DFT results

r²SCAN predicts that DyMgPdAg (space group F-43m) has a ρ of 8.40 g/cc, an E_compound − E_competing phases of 48 meV/atom and a DOS at E_F of 0.64 per eV per atom.